Calculated properties

Ir(111), with a quarter layer of O in fcc hollows (2×2), surface Ir atom (bonded to 9 Ir, and to C of the adsorbate; 1.1 Å below the adsorbate-free surface's top heavy atom; one of 2 alike) beside reacted W(CO)6 (split into C4O4W (on Ir and O) and 2 × CO (on Ir)), coverage 0.98 per nm²
functional: r2SCAN on r2SCAN+rVV10 geometries
remark: other products may be lower
Bader charge on Ir in the ground state: 0.11 e
final-state Bader charge of Ir, including the core-hole charge: -0.06 e